Computed values

GaO3V in Cmcm, no. 63 | r2SCAN+U | constant-volume specific heat capacity at 298 K 0.537 J/g·K
DyFMoO4 in P21/c, no. 14 | r2SCAN | constant-volume specific heat capacity at 298 K 0.391 J/g·K